DFT results

compound  space group  case  method  remark  result  experimental value
RbYTe2  P63/mmc  -  r²SCAN+rVV10  -  heat of formation -1.7 eV per atom  -
Cs2SnO2  P-1  -  r²SCAN+rVV10  -  net magnetization 0.0 Bohr magnetons per atom  -
aluminum-doped GeO<sub>2</sub> with a dopant concentration of 10^15.1 cm⁻³, annealed at 1100 °C after growth at 1100 °C, an anion share of 0.9 and a hydrogen partial pressure of 10^0 bar  -  -  VASP (PBEsol with hybrid band edges)  hydrogen from H2 or its compound with the anion, whichever gives it the lower chemical potential  acceptor depth 0.313 eV  -
Ti<sub>2</sub>SnH<sub>3</sub>  No. 129  -  DFT (r2SCAN)  -  average volume per atom 11 Å^3/atom  -
MoSe<sub>2</sub> (dopant: Nb, doping density: 10^20.7/cm³, growth: 800 °C at anion share 0.6)  -  -  Ours   (r²SCAN)  an upper limit  log10(compensating charge concentration [cm^-3]) 12  -
WOs<sub>3</sub>B<sub>4</sub>  No. 187  -  DFT (r2SCAN)  -  average volume per atom 11 Å^3/atom  -
Cu Σ5(100) twist with B  -  -  DFT-PBE  -  interfacial separation energy 2.70 J/m²; segregation energy E<sub>seg</sub> -1.63 eV per solute; E<sub>seg</sub> of the least bound solute -1.63 eV; grain boundary expansion 0.373 Å  -
DyMgNi<sub>4</sub>  No. 216  -  DFT (r2SCAN)  -  density 8.45 g/cm^3; formation energy with respect to competing phases -40 meV per atom; total density of states (TDOS) at E<sub>F</sub> 0.57 per eV per atom  -
InRhV<sub>2</sub>O<sub>8</sub>  No. 51  -  DFT (r2SCAN)  -  density 4.86 g/cm^3; formation energy with respect to competing phases 18 meV per atom; E<sub>coh</sub> per atom 5.38 eV per atom  -
(001) Au<sub>2</sub>InGa<sub>2</sub>Sn surface  No. 42  -  r²SCAN+rVV10  -  specific surface energy 0.7 J/m²  -
GdSBr  No. 166  -  r²SCAN+rVV10  -  theoretical band gap E<sub>g</sub> 2.8 eV  -
Hf<sub>2</sub>Ge<sub>3</sub>Sb  No. 11  -  DFT (r2SCAN)  -  average volume per atom 20 Å^3/atom  -
GaAlS<sub>3</sub>  No. 166  -  an optimally tuned hybrid (PBE-based)  -  tuned short-range exact-exchange admixture 34.0 %; spread of the Wannier function used for tuning 2.24 Å²  -
Ba2Pt2H  Pmmn  (001) surface  DFT (r2SCAN)  -  workfunction 2.0 eV  -
(110) Pb<sub>3</sub>Sn surface  No. 221  -  r²SCAN+rVV10  -  specific surface energy 0.5 J/m²  -
Cu<sub>4</sub>HfS<sub>4</sub>  No. 111  -  HSE06+D3  -  average volume per atom 18 Å^3/atom  -
(001) NbRuBi surface  No. 139  -  r²SCAN+rVV10  -  workfunction 4.1 eV  -
PdTlPbBi  Cmc21  (100) surface  r²SCAN+rVV10  -  specific surface energy 0.5 J/m²  -
Li–O center in Al<sub>3</sub>Ga<sub>33</sub>N<sub>36</sub>  -  -  HSE06 configuration-coordinate curves (equal parabolas), with PBE+U band edges corrected to HSE06  -  energy barrier for hole capture 0.140 eV  -
Ba<sub>3</sub>AgTaO<sub>6</sub>  No. 167  -  hybrid DFT (HSE06)  -  theoretical direct band gap 4.35 eV  -
(111) CrB-type ThPt surface  -  -  r²SCAN+rVV10  -  workfunction 3.3 eV  -
Li<sub>3</sub>Ba<sub>4</sub>AlP<sub>2</sub>  No. 160  -  BEEF-vdW  -  heat of formation -0.6 eV per atom  -
PbSnTe<sub>2</sub>  No. 123  -  r²SCAN+rVV10  -  heat of formation -0.4 eV per atom  -
(001) MgTi<sub>2</sub>Rh surface  No. 129  -  learned potential, on a structure that it relaxed and DFT didn't  -  hydrogen adsorption energy predicted by a machine-learning interatomic potential on a structure optimised by the potential rather than by DFT -0.07 eV; CO adsorption energy from a machine learning potential (structure relaxed with that potential, not DFT) -1.48 eV; adsorption energy difference (H minus CO) from a machine-learning interatomic potential at its own optimized geometry without DFT reoptimization 1.41 eV  -
Cd<sub>3</sub>I<sub>2</sub>  No. 164  -  r²SCAN+rVV10  -  average volume per atom 37 Å^3/atom  -
4H-zinc sulfide  No. 186  -  r²SCAN+rVV10  -  heat of formation -1.0 eV per atom  ZnS (phase not stated): formation enthalpy -206 kJ/mol (298 K)
(001) lead tetrafluoride surface  No. 139  -  r²SCAN+rVV10  -  semi-local DFT ionization potential (IP) 11.10 eV; semi-local DFT electron affinity (EA) 8.64 eV  -
Ni<sub>9</sub>Zn<sub>2</sub>B<sub>8</sub>  No. 12  -  DFT (r2SCAN)  -  density 7.55 g/cm^3; formation energy with respect to competing phases 16 meV per atom; E<sub>coh</sub> per atom 5.21 eV per atom; total density of states (TDOS) at E<sub>F</sub> 0.29 per eV per atom  -
Ni3As2S2  P-3m1  (0001) surface, no spin  DFT (r2SCAN)  -  workfunction 5.8 eV  -
WCo3  Pm-3m  (110) surface  DFT-PBE  -  specific surface energy 3.1 J/m²  -
pyrite-type zinc disulfide  -  -  DFT (r2SCAN)  -  net magnetization 0.0 Bohr magnetons per atom  -
Tl knock-out event in InSb at −1% lattice strain  -  -  PBEsol Born-Oppenheimer dynamics  -  threshold displacement energy 5.60 eV  -